Formula, Space group, Case, Method, Remark, Result, measured
cubic Hg₃(AsO₄)Br, P2₁3, -, r2SCAN, -, maximum phonon wavenumber 806 cm⁻¹; maximum ωLO(Γ) 805 cm⁻¹; phonon band centre 258 cm⁻¹; Debye characteristic temperature from the first moment of the phonon spectrum 495 K; largest gap in the phonon spectrum 242 cm⁻¹; zero-point vibrational energy (ZPVE) 48.0 meV atom⁻¹, -
KCaF3, Pnma, -, r2SCAN, -, maximum phonon wavenumber 487 cm⁻¹; maximum ωLO(Γ) 487 cm⁻¹; phonon band centre 209 cm⁻¹; Debye characteristic temperature from the first moment of the phonon spectrum 401 K; largest gap in the phonon spectrum 24 cm⁻¹; zero-point vibrational energy (ZPVE) 38.9 meV atom⁻¹, -
monoclinic AsSe₂, C2/m, -, r2SCAN and r2SCAN+rVV10, has imaginary modes, electronic dielectric constant 16.8; optical refractive index 4.10; double refraction 1.956; sub-bandgap reflectance 0.369; electronic polarizability αe 15.0 Å³ per formula unit; highest LO frequency of the IR-active modes 280 cm⁻¹, -
monoclinic Zr₅Ti₇O₂₄, P2, -, r2SCAN, -, highest LO frequency of the IR-active modes 829 cm⁻¹, -
trigonal Sc₂Te₃, P3̄1c, at a temperature of 300 K, r2SCAN+rVV10, -, median free path of the heat carriers 54 nm; median group velocity of heat-carrying phonons 2.0 km/s; median phonon lifetime (heat-carrying modes) 26 ps, -
rhombohedral Zn₃InGaO₆, R3m, -, r2SCAN, signs depend on the cell's orientation, electro-optic tensor element r33 1.28 pm/V; electro-optic tensor element r13 0.13 pm/V; electro-optic tensor element r51 -0.13 pm/V; electro-optic tensor element r22 -0.12 pm/V, -
AuScS2, R-3m, at 300 K, r2SCAN, -, lattice thermal conductivity 7.6 W m⁻¹ K⁻¹; lattice contribution to thermal conductivity in the isotopically pure limit 7.6 W m⁻¹ K⁻¹; κL at 100 nm grain size 5.0 W m⁻¹ K⁻¹; lattice contribution to the thermal diffusivity 4.6 mm²/s; constant-volume volumetric heat capacity ρc_v 1.65 MJ/(m³ K); heat-capacity-weighted mean anharmonic linewidth relative to frequency (%) 1.8, -
monoclinic Sr₆AlIr₂O₁₂, C2/m, at a temperature of 300 K, r2SCAN, -, cutoff frequency for 50% of the phonon heat transport in 100 nm grains 69 cm⁻¹; cutoff frequency for 90% of the phonon heat transport in 100 nm grains 200 cm⁻¹, -
L12 Pt₃Pb, Pm3̄m, electron carriers, HSE06 + SOC, -, (S²σ/τ)_max at room temperature 5.1 ×10¹⁰ W/(m K² s); (S²σ/τ)_max at T = 600 K 13 ×10¹⁰ W/(m K² s); (S²σ/τ)_max at T = 900 K 18 ×10¹⁰ W/(m K² s), -
Pr2Cu2O5, Pbam, at 300 K, r2SCAN, -, 50% quantile of the κL-weighted phonon frequency distribution 63 cm⁻¹; 90% quantile of the κL-weighted phonon frequency distribution 289 cm⁻¹, -
monoclinic Tl₂Te₃, C2/c, electron carriers, HSE06 + SOC, -, (S²σ/τ)_max at room temperature 14 ×10¹⁰ W/(m K² s); (S²σ/τ)_max at T = 600 K 39 ×10¹⁰ W/(m K² s); (S²σ/τ)_max at T = 900 K 59 ×10¹⁰ W/(m K² s), -
triclinic ZnGa₂Se₂S₂, P1, -, r2SCAN, signs depend on the cell's orientation, electro-optic tensor element r33 -0.17 pm/V; electro-optic tensor element r31 0.15 pm/V; electro-optic tensor element r12 -0.11 pm/V; electro-optic tensor element r61 -0.08 pm/V; electro-optic tensor element r21 -0.05 pm/V; electro-optic tensor element r62 -0.01 pm/V, -
CeHf3O8, P-1, at 300 K, r2SCAN, -, lattice thermal conductivity 3.3 W m⁻¹ K⁻¹; lattice contribution to thermal conductivity in the isotopically pure limit 3.3 W m⁻¹ K⁻¹; κL at 100 nm grain size 2.7 W m⁻¹ K⁻¹; lattice contribution to the thermal diffusivity 1.3 mm²/s; constant-volume volumetric heat capacity ρc_v 2.64 MJ/(m³ K); heat-capacity-weighted mean anharmonic linewidth relative to frequency (%) 2.8, -
monoclinic Cu₂CdGeSe₃S, Cm, -, r2SCAN, -, dimensionless Fröhlich coupling strength for electrons 0.117; polaron binding energy E_pol (electron) 2.9 meV; polaron mass for electrons 0.065 m₀; hole–LO-phonon Fröhlich coupling αh 0.361; polaron binding energy for holes 8.9 meV; mean LO phonon frequency ωLO 25 meV, -
orthorhombic Rb₂NaCoF₆, Immm, -, r2SCAN+U, -, one-dimensional rms displacement of Rb atoms at 298 K 0.120 Å; one-dimensional rms displacement of Na atoms at 298 K 0.104 Å; one-dimensional rms displacement of Co atoms at 298 K 0.085 Å; one-dimensional rms displacement of F atoms at 298 K 0.126 Å, -
hexagonal Ho₂NiAs₂, P6₃/mmc, -, r2SCAN, -, volume per atom 20.2 Å³ per atom, -
tetragonal SrCo₂Ge₂, I4/mmm, -, r2SCAN, -, one-dimensional rms displacement of Sr atoms at 298 K 0.084 Å; one-dimensional rms displacement of Co atoms at 298 K 0.082 Å; one-dimensional rms displacement of Ge atoms at 298 K 0.084 Å, -
rhombohedral NiRhF₆, R3̄, -, r2SCAN+U, -, r.m.s. amplitude of thermal vibration of Ni along the c-axis at T = 298 K 0.080 Å; rms vibrational amplitude of nickel in a direction perpendicular to c at 298 K 0.084 Å; r.m.s. amplitude of thermal vibration of Rh along the c-axis at T = 298 K 0.071 Å; rms vibrational amplitude of rhodium in a direction perpendicular to c at 298 K 0.076 Å; r.m.s. amplitude of thermal vibration of F along the c-axis at T = 298 K 0.109 Å; rms vibrational amplitude of fluorine in a direction perpendicular to c at 298 K 0.104 Å, -
tetragonal La₂ZnTi₂O₈, P4̄m2, -, r2SCAN, -, electronic dielectric constant 4.80; ionic part of the relative permittivity 19.2; optical refractive index 2.19; double refraction 0.038; sub-bandgap reflectance 0.139; electronic polarizability αe 23.1 Å³ per formula unit, -
AlPSe4, P-42c, electrons, r2SCAN + SOC, -, "S (300 K, doping 1e+18 cm⁻³) -474 μV/K; S (300 K, doping 1e+19 cm⁻³) -279 μV/K; S (300 K, doping 1e+20 cm⁻³) -111 μV/K; S (300 K, doping 1e+21 cm⁻³) -21 μV/K", -
orthorhombic Ca₃Cu₂O₅, Immm, -, r2SCAN, without LO-TO splitting, ω_max(Γ) 638 cm⁻¹, -
triclinic CoTe₆O₁₃, P1̄, at a temperature of 300 K, r2SCAN+U, -, 50% quantile of the κL-weighted phonon frequency distribution 35 cm⁻¹; 90% quantile of the κL-weighted phonon frequency distribution 145 cm⁻¹, -
Mg3ZnO4, P-43m, -, r2SCAN, -, static εr 6.3, -
trigonal ZnS, P3m1, -, r2SCAN, -, electronic dielectric constant 5.43; ionic part of the relative permittivity 3.09; optical refractive index 2.33; double refraction 0.002; sub-bandgap reflectance 0.159; electronic polarizability αe 5.57 Å³ per formula unit, "ZnS (phase not stated): electronic permittivity 5.2, refractive index 2.37 (single value); ZnS (wurtzite, P63mc): size of the birefringence 0.004 (single crystal, at 1400 nm)"